Computed values

With DFT (r2SCAN), we obtain for an O atom (bonded to 2 In and 2 Zn at 1.95 to 2.27 Å) in amorphous InGaZnO4 (cooled at 270 K/ps) (defect-free, quenched sample 2) (remark: such values missed their lab check; a learned potential made the glass) a ¹⁷O quadrupolar coupling constant C_Q of 2.48 MHz and an electric-field-gradient (EFG) asymmetry η of 0.30.